## Zn2SrSb2 in P-3m1, trigonal, (0001) surface, outermost layer Zn, subsurface Sb
r²SCAN+rVV10 results
surface energy: 0.46 J m⁻²

## ordered Hf0.5Ti0.5O2 in P2/c, monoclinic, (0 1 0) surface, outermost layer 2 O, subsurface Hf
r2SCAN meta-GGA results
surface energy: 0.78 J m⁻²

## DyRu2SiC in Cmcm, (112) surface, ending in Ru over Si
r2SCAN meta-GGA results
surface energy: 1.80 J m⁻²

## potassium difluorophosphate in Pnma, orthorhombic, (0 0 1) surface, outermost layer 2 F, subsurface K
r2SCAN meta-GGA results
surface energy: 0.13 J m⁻²

## Pr3AsS5Cl2 in Cc, monoclinic, (0 1 0) surface, outermost layer 2 Cl, subsurface 3 Pr, As and 2 S
r2SCAN meta-GGA results
surface energy: 0.54 J m⁻²

## Cu4P3Se4 in P-1, (100) surface, ending in Cu over P
r2SCAN meta-GGA results
surface energy: 0.31 J m⁻²

## Pd2YSi2 in I4/mmm, tetragonal, (1 0 3) surface, outermost layer Pd, subsurface Si
r2SCAN meta-GGA results
surface energy: 1.37 J m⁻²

## NiCa4O6 in R-3c, rhombohedral, (10-11) surface, outermost layer a half layer of Ni, subsurface O
r²SCAN+U results
surface energy: 1.70 J m⁻²

## Sr3Zn2In4 in C2/m, (001) surface, ending in In over Zn
r2SCAN meta-GGA results
surface energy: 0.52 J m⁻²

## InAuTm in P-62m, hexagonal, (10-10) surface, outermost layer a half layer of InAuTm, subsurface In
r2SCAN meta-GGA results
surface energy: 1.35 J m⁻²

## NiC6N2H4Br2 in Pmc21, orthorhombic, (1 0 0) surface, outermost layer a half layer of Br, subsurface NiC6N2H4
r²SCAN+rVV10 results
surface energy: 0.39 J m⁻²

## SnPdIrMg in F-43m, cubic, (1 1 0) surface, outermost layer SnPdIrMg, subsurface SnPdIrMg
r2SCAN meta-GGA results
surface energy: 1.04 J m⁻²